Within optPBE-vdW, SeTe (C2/m) (+1% isotropic strain within the (001) plane) is found to have a density of states within about 0.2 eV of the Fermi level of 0.349 states/eV per atom, a mean Fermi velocity of 7.192 10⁵ m/s, an energy relative to the unstrained cell of 1.013 meV/atom and a mean in-plane stress, positive in tension of 0.476 GPa.
intermetallic Sr2AgBi (P4/mmm) (initial structure: P4/mmm, variant 2) was studied in rSCAN, where its density of states within about 0.2 eV of the Fermi level equals 0.300 states/eV per atom and its mean Fermi velocity equals 5.412 10⁵ m/s.
Within r²SCAN, C2Mo2N3Si3 (R3m) (at a pressure of 16 GPa) is found to have a density of states within about 0.2 eV of the Fermi level of 0.198 states/eV per atom.
Within LDA, Ti2CoPd2Si4 (titanium cobalt palladium silicide) (P-3m1) (-0.8% uniaxial strain parallel to [11-20]) is found to have a density of states within about 0.2 eV of the Fermi level of 0.573 states/eV per atom, an energy relative to the unstrained cell of 0.460 meV/atom and a uniaxial stress, positive in tension of -1.179 GPa.
Within GGA-PBEsol, Hf2Pd3Au4 (C2/m) is found to have a density of states within about 0.2 eV of the Fermi level of 0.315 states/eV per atom, a shear modulus (Hill average) of 63.64 GPa, a Young's modulus (Hill average) of 171.6 GPa, a Poisson's ratio (Hill average) of 0.348, a longitudinal speed of sound in a polycrystal of 4.094 km/s and a transverse speed of sound in a polycrystal of 1.974 km/s.
Mg2HfBiO6 (magnesium hafnium bismuth oxide) (R3) (+1.2% isotropic strain within the (0001) plane) was studied in rSCAN, where its density of states within about 0.2 eV of the Fermi level equals 0.486 states/eV per atom.
Within HSE, Sr2PdLiAs2 (strontium palladium lithium arsenide) (P-6m2) (+1% uniaxial strain parallel to [010]) is found to have a density of states within about 0.2 eV of the Fermi level of 0.194 states/eV per atom.
Within r²SCAN+SOC, Ta2CrFeRu2 (C2/m) (+4.5% uniaxial strain along [100]) (remark: doubtful) is found to have a density of states within about 0.2 eV of the Fermi level of 1.048 states/eV per atom, a largest spin moment on one atom of 2.538 μB and a largest orbital moment on one atom, in size of 0.081 μB.